DFT results

gaseous MnMe(CO) (name: carbonyl(methyl)manganese) was studied in ωB97M-V//ωB97X-D3(BJ) (remark: not checked against measurements; spin-contaminated), where its first VDE of the corresponding monoanion equals 0.81 eV.
amorphous indium gallium zinc oxide (In:Ga:Zn = 1:3:2 in atomic ratio) with interstitial hydrogen (168-atom sample no. 5) was studied in HSE06 (relaxed in HSE06) + transition-state theory with r²SCAN prefactors (remark: a learned potential made the glass; the activation energy is too high, to judge by measurements), where its activation energy of the defect's diffusivity at charge +1, 100 to 400 °C equals 1.44 eV and its log10 of the pre-exponential factor of the diffusion coefficient in cm²/s, q = +1, from 100 to 400 °C equals -1.2.
HCl adsorbate on Ge(110) with a complete Ge–H termination layer (coverage 0.74 per nm², intact) was studied in RPBE-D3//r²SCAN+rVV10 (remark: not checked against measurements), where its adsorption energy E_ads (negative = exothermic) equals -0.16 eV.
bismuth ad-atom on a free-standing single sheet of hexagonal BN was studied in hybrid DFT (HSE06) (remark: lacks dispersion, which matters here; not checked against measurements), where its binding energy of the free neutral atom to the sheet (positive if bound) equals 0.01 eV.
gaseous Sb(OEt)2 (name: diethoxoantimony) was studied in ωB97M-V without VV10//ωB97X-D3(BJ) (remark: not checked against measurements), where its static isotropic electronic polarizability α_iso equals 15.0 Å3.
A silicon interstitial (Si_i) in Si (in its lowest form at each charge) was studied in hybrid DFT (HSE06) (remark: a charge isn't stable at this strain), where its strain-induced change in formation energy of the defect in charge state -1 with the Fermi level at the valence band maximum, most favourable orientation, (001) biaxial strain of -2% equals 3 meV, its strain-induced change in formation energy of the defect in charge state -1 with the Fermi level at the valence band maximum, most favourable orientation, (001) biaxial strain of +2% equals -420 meV and its formation enthalpy change of the defect in charge state -1 with uniaxial loading along [110] to +1% strain, preferred orientation, Fermi energy at the valence-band edge equals -126 meV.
Within harmonic transition-state theory on rev-vdW-DF2, the formation of C* and CCCCC* from open-chain C6* on the Si-terminated NiSi2(111) slab (chain-C6: a chain of bare carbon atoms) (remark: this method missed its lab check on barriers; the surface itself rearranges; no saddle, and the path may rise further) is found to have a log10 k_fwd (s⁻¹) at 200 °C of -4.7, a log10 k_fwd (s⁻¹) at 300 °C of -1.1, a log10 k_fwd (s⁻¹) at 400 °C of 1.4 and a log10 k_b (s⁻¹ per site, unit coverages) at 300 °C of 13.1.
wurtzite GaN carrying Mg on the cation sublattice at 8.33% site occupancy and O on the anion sublattice at 8.33% site occupancy (stress-free, one quasi-random Ga44Mg4N44O4 cell) was studied in r²SCAN+rVV10, where its ECN(O) equals 4.0 and its average bond distance of O to its bonded neighbors equals 1.998 angstrom.
Within PBEsol ΔSCF on r²SCAN+rVV10 geometries, a C atom (bonded to O and Mn; one of 3 alike) of gaseous tricarbonyl(methylcyclopentadienyl)manganese (Mn(MeCp)(CO)3) (isolated molecule) (remark: its lab check passed, but lacked some of these elements) is found to have a C 1s XPS binding energy on the vacuum scale with single-line experimental calibration of 292.55 eV and an E_B(C 1s) − E_B(C 1s of C bonded to 4 H in gas-phase CH4) of 1.71 eV.
an isolated pair of neutral Ga and I atoms (lowest electronic state found, spin-unrestricted) was studied in scalar-relativistic LDA (remark: unlike r2SCAN's), where its number of excess majority-spin electrons at a distance of 0.6 Å equals 2.
Within DFT (r2SCAN), the (100) surface of C (Fd-3m) (19.6 Å slab, cut between atomic planes 0.89 Å apart, reconstructed in a cell of 2.52 × 5.03 Å, for the C atom 2.42 Å below the outermost atom) is found to have a Bader charge of -0.01 e and a minimum C-C distance of 1.573 angstrom.
Si–Sn bond cleavage in SiH2(OH)-SnH3 (a cluster model of SiGeSn) by HF in aqueous solution (3 further explicit waters, etchant at 1 mol/L, an alternative to the lowest path found, direct path with no adduct) was studied in r²SCAN-D4/SMD//B3LYP-D4 (remark: this method missed its lab check), where its Gibbs energy of activation at 25 °C taken as the largest increase from the reactants or any preceding minimum equals 51.9 kJ mol⁻¹.
Al in place of one Cu atom in the top plane of the Cu(111) surface was studied in RPBE on rescaled rev-vdW-DF2 geometries (remark: the same calculation in rev-vdW-DF2 missed its lab check on pure metals), where its reaction energy ΔE for host + Al(s) → Al-substituted host + Cu(s) equals -0.68 eV and its solute segregation energy (zero at the corresponding site 4.1 Å deep, negative where this site is more stable) equals 0.02 eV.
The reaction Ru(dmpd)2 → Ru(dmpd)* + dmpd* (Ru(dmpd)2 = bis(2,4-dimethylpentadienyl)ruthenium) on a-HfO2 slab with 6.7 surface OH per nm² (1.19 nm² cell) was studied in rev-vdW-DF2//r²SCAN+rVV10 (remark: not checked against measurements; one patch of a glass that a learned potential made; other bonds change too), where its ΔE_rxn (separated reactants → adsorbed products) equals 1.45 eV.
Helium interstitial at the I_2 intrinsic stacking fault on the (0001) plane in Al1 N1 (P63mc, hexagonal) (charge 0) was studied in DFT (r2SCAN), where its QTAIM charge of He at the energetically most favorable site in the fault equals -0.12 e, its nearest-neighbor distance of He at the most stable fault site equals 1.922 angstrom, its net atomic charge of He from Bader analysis, far from the fault equals -0.11 e, its d_NN(He) far from the fault equals 1.992 angstrom and its relaxation volume far from the fault equals 3.1 Å3.
Within r²SCAN ΔSCF, a Zn atom (neighbours O at 1.89, 1.90, 2.11 and 2.26 Å; nearest metal Zn at 2.85 Å; 3.63 Å from the defect) at interstitial H (charge +1; as a hydroxyl; nearest metals Zn at 2.1 Å, Zn at 2.4 Å, In at 2.6 Å, In at 2.7 Å and Zn at 2.7 Å) in In-Zn-O in the amorphous phase (In:Zn at. ratio 1:3) (remark: not checked against measurements; a learned potential made the glass; includes a lasting rearrangement of the glass; without the cell's charged background, about 0.2 eV higher per unit of positive charge) is found to have a zinc 2p core-level binding energy minus its mean value in the film without defects of 0.63 eV.
HBr adsorbed on amorphous SiO2 with 2.1 OSiMe3 and 2.1 OH per nm² (coverage 0.69 per nm², intact) was studied in RPBE-D3//r²SCAN+rVV10 (remark: not checked against measurements; one small patch, and a learned potential made the glass; the surface is metastable, as it has a lower form), where its adsorption energy E_ads (negative = exothermic) equals -0.36 eV.
an isolated Cu⁰–Ge⁰ atom pair (lowest electronic state found, relative to the separate atoms) was studied in scalar-relativistic Hartree-Fock (remark: not checked against measurements), where its interatomic potential energy U(r) at r = 0.25 Å equals 9547.3 eV, its interatomic potential energy U(r) at r = 0.3 Å equals 6259.3 eV, its interatomic potential energy U(r) at r = 0.35 Å equals 4195.3 eV, its interatomic potential energy U(r) at r = 0.4 Å equals 2831.7 eV, its interatomic potential energy U(r) at r = 0.45 Å equals 1982.1 eV and its interatomic potential energy U(r) at r = 0.5 Å equals 1438.6 eV.
Within hybrid DFT (HSE06), a substitutional antimony impurity at the gallium site (SbGa) in CuAu-ordered Ga0.5Al0.5As (an ordered alloy) is found to have a d_NN(Sb–As) at q = +2 of 2.59 angstrom, an off-center displacement of Sb (charge state +2) of 0.01 angstrom, a d_NN(Sb–As) at q = 0 of 2.69 angstrom and an off-center displacement of Sb (charge state 0) of 0.26 angstrom.
a substrate-free ZrO2 film 6 cation layers thick, cut parallel to the (110) plane of the tetragonal P42/nmc crystal (indexed on a 3.6 × 3.6 × 5.2 Å cell, with 2 × (O replaced by NH) on each face per 26 Å² cell) was studied in r²SCAN+rVV10 (remark: not checked against measurements; it may have no barrier to the lower form; only metastable), where its cation interlayer distance d_1,2, counted from the surface and averaged over the two sides of the slab equals 2.430 angstrom, its cation interlayer distance d_2,3, counted from the surface and averaged over the two sides of the slab equals 2.575 angstrom and its cation interlayer distance d_3,4, counted from the surface and averaged over the two sides of the slab equals 2.548 angstrom.
Within DFT (r2SCAN), wurtzite AlN with Be on 12.5% of the cation sites and Sn on 12.5% of the cation sites (stress-free, one quasi-random Al36Be6Sn6N48 cell) is found to have an ε_11^S (static, ⊥ c) of 9.14 and a static k value along c at fixed strain of 10.73.
polar orthorhombic (Pca21) Hf0.5Zr0.5O2 with Mg on 3.12% of the cation sites and compensating vacancies on 1.56% of the O sites ((111) film at -1% biaxial strain, one quasi-random Zr16Hf15MgO63 cell, lowest unconstrained path found for polarization reversal in 32 formula units) was studied in DFT (PBEsol) (remark: not checked against measurements), where its barrier height for polarization switching equals 26.1 meV per formula unit.
the gas-phase protolysis MoOCl4 + (CH3)3CNH2 → MoO((CH3)3CNH)Cl3 + HCl was studied in ωB97X-D3(BJ), where its S(products) − S(reactants) at 298 K and 1 bar equals -30.4 J/(mol K) and its ΔZPVE from reactants to products equals -11.0 kJ mol⁻¹.
Within ωB97M-V/C-PCM//B3LYP-D4, the aqueous Si(OH)2F-CH2SiH3 + F⁻ reaction (Si-C cleavage, SiC or SiCO cluster model) (3 further explicit waters, etchant at 1 mol/L, associative path) (remark: this method missed its lab check) is found to have a ΔG of the reactant complex vs. separated reactants (25 °C) of 9.3 kJ mol⁻¹, a ΔG‡(TS1) vs. separated reactants (Si–F formation, 25 °C) of 30.0 kJ mol⁻¹, a ΔG of the adduct intermediate with respect to the separate reactants at 25 °C of 11.0 kJ mol⁻¹, a Gibbs free energy of TS2 (Si–C bond cleavage with H transfer) relative to the separated reactants at 25 °C of 132.7 kJ mol⁻¹ and a ΔG of the product complex vs. separated reactants (25 °C) of -81.2 kJ mol⁻¹.
Within harmonic transition-state theory on RPBE//rev-vdW-DF2, the reaction SiCl3CH3* → SiCl2CH3* + Cl* on Si-terminated tetragonal WSi2(112) (remark: the reactant is unbound in this method, so this means little) is found to have a log10 k_fwd (s⁻¹) at 200 °C of 2.5, a log10 k_fwd (s⁻¹) at 300 °C of 4.3 and a log10 k_fwd (s⁻¹) at 400 °C of 5.5.
Within LAK ΔSCF on r²SCAN geometries, an In atom (with a share of the trapped electrons; neighbours O at 2.19, 2.24, 2.27, 2.29 and 2.40 Å; nearest metal In at 2.99 Å; 2.01 Å from the defect) at an O vacancy (charge 0; the missing O was bonded to 4 In; nearest metals In at 1.8 Å, In at 2.0 Å, In at 2.8 Å, In at 2.8 Å and In at 3.7 Å) in In-Zn-O in the amorphous phase (In:Zn at. ratio 5:1) (remark: not checked against measurements; a learned potential made the glass; the structure isn't a minimum in HSE06; it may ionize in a larger cell; includes a lasting rearrangement of the glass) is found to have an indium 3d core-level binding energy minus its mean value in the film without defects of -0.74 eV.
interstitial carbon close to the interface of SiO2 with the (1-100) face of 4H-SiC (1.1 Å into the amorphous SiO2 from interface 1, bonded to 1 C + 1 O at charge +2, bonded to 1 O + 2 Si at charge -2) was studied in DFT (r2SCAN) (remark: one site in one model; includes a wider rearrangement of the stack; the defect moves or rebonds away from this site; the same calculation in HSE06 missed its lab check), where its E_t − E_v (+2/+1), 4H-SiC equals 0.77 eV.
the gas-phase reaction Ti(C5Me5)(OMe)3 + NH3 → Ti(C5Me5)(NH2)(OMe)2 + MeOH was studied in ωB97M(2)//PBE0-D3(BJ) (remark: not checked against measurements), where its 298 K reaction enthalpy equals 63.8 kJ mol⁻¹.
Within DFT (r2SCAN), F-43m SiGe containing 8.7×10²⁰ cm⁻³ of Sn_Ge defects (3.7% of Ge sites) (ordered alloy, periodic array of neutral dopants, at the undoped r2SCAN lattice, no spin-orbit coupling) (remark: not checked against measurements) is found to have a CB velocity ratio (doped/undoped, corrected for zone folding, at the E_F expected for 1 e⁻ per dopant) of 1, a fraction of spectral weight remaining in the unfolded conduction band at the one-electron-per-dopant filling level of 99 %, a Sn character of the CB (at E_F for 1 e⁻ per dopant) of 2.0 % and a conduction-band character from the original atom on the dopant site before substitution, at the one-electron-per-dopant Fermi level of 2.0 %.
Within LAK on r²SCAN geometries, an O atom (bonded to 3 In and 1 Ga; 3.02 Å from the defect) at an O vacancy (charge +2; the missing O was bonded to 1 In, 1 Ga and 1 Zn; nearest metals Zn at 2.0 Å, In at 2.3 Å, Ga at 2.5 Å, Zn at 3.1 Å and In at 3.3 Å) in a-InGaZnO4 cooled at a rate of 270 × 10¹² K/s (remark: such values missed their lab check; a learned potential made the glass) is found to have a C_Q(¹⁷O) of 2.32 MHz.
An O atom (bonded to 2 In and 1 Ga; 3.76 Å from the defect) at an O vacancy holding one H (charge -1; as H on metal; the missing O was bonded to 1 In, 1 Ga and 1 Zn; nearest metals Zn at 1.8 Å, In at 1.8 Å, In at 2.8 Å, In at 2.9 Å and Ga at 3.1 Å) in amorphous In-Ga-Zn-O (In:Ga:Zn = 4:2:3) was studied in HSE06 on r²SCAN geometries (remark: such values missed their lab check; a learned potential made the glass; metals trap two of the electrons, and in HSE06 such forms are almost never as stable as charge +1), where its C_Q(¹⁷O) equals 6.39 MHz.
Within ωB97X-D3(BJ), gaseous Sn(tBu)(NMe2)3 (name: (tert-butyl)tris(dimethylamido)tin) is found to have a ZPE correction of 10.028 eV.